GGA-PBEsol predicts that CaSbO₃ in R3̄ has a median energy of the optical transitions of 5.692 eV.
HSE predicts that NiAs-type magnesium telluride in P6₃/mmc (+1% strain along [11̄00], no Poisson relaxation) has a mean distance to the nearest neighbour of 2.969 Å, a shortest distance from Mg to its first shell of neighbours of 2.969 Å and a longest distance from Mg to its first shell of neighbours of 2.983 Å.